Simulation summary

InAlP2 in the P-4m2 structure with 3.12% substitution of Al by Be (3.4×10²⁰ cm⁻³) (chemically ordered alloy, periodic neutral impurities, r2SCAN lattice of the undoped host, spin-orbit coupling neglected) was studied in LAK on r²SCAN geometries (remark: not checked against measurements), where its Fermi-surface band velocity as a fraction of the undoped band's, corrected for folding by the dopant superlattice equals 1, its fraction of spectral weight remaining in the unfolded band at the Fermi surface (FS) equals 93 %, its relative Be weight in the band's Fermi-surface states equals 0.5 % and its pre-doping band weight on the replaced atom at EF equals 0.2 %.